Calculated properties

Crystal  Space group  System  Functional  Remark  Result
Mg₂Pd₃Sn  P3̄m1, trigonal  (101̄0) surface, 3.9 Å thick  DFT (PBEsol)  doubtful  density of states within about 0.2 eV of the Fermi level 0.340 states/eV per atom
RhNi₃Si₂  Pmc2₁, orthorhombic  (0 1 0) surface, 20.7 Å thick  DFT (r2SCAN)  -  density of states within about 0.2 eV of the Fermi level 0.286 states/eV per atom
Sc₅SeS₅  P1̄, triclinic  (0 1 0) surface, 5.5 Å thick  DFT (r2SCAN)  -  density of states within about 0.2 eV of the Fermi level 0.380 states/eV per atom
Pt₃Al₂  P6₃/mmc, hexagonal  -  hybrid DFT (HSE06)  -  density of states within about 0.4 eV of the Fermi level 0.169 states/eV per atom
Al4Si4Te3Se  Pm  -  r2SCAN+rVV10  doubtful  mean electron effective mass 0.70 m_e
Ga₄S₄TeSe  Imm2, orthorhombic  -  PET-OMat-S (machine-learned potential)  -  volume 26.5 Å³/atom
Ir₅InAl₄  P4/mmm, tetragonal  -  DFT (r2SCAN)  -  lattice constant a 2.982 Å; lattice constant c 15.86 Å
Sb2Ge2O7  C2/m  -  hybrid DFT (HSE06)  -  mean distance from Sb to its 6 nearest neighbours 2.299 Å
Pt2In3  P-3m1  Pd substituting for Pt, 1 in 18  hybrid DFT (HSE06)  -  density of states within about 0.4 eV of the Fermi level 0.194 states/eV per atom
V8Ni  I4/mmm  (100) surface, 17.4 Å film  MACE-MPA-0 (machine-learned potential)  -  surface energy 2.90 J/m2
BaNiGe  P4/nmm, tetragonal  -  BEEF-vdW  doubtful: it includes the strain energy of another functional's geometry  formation energy -0.45 eV/atom
RuIr₄  R3̄m, rhombohedral  (101̄1) surface, 9.3 Å thick  DFT (LDA)  -  density of states within about 0.2 eV of the Fermi level 1.175 states/eV per atom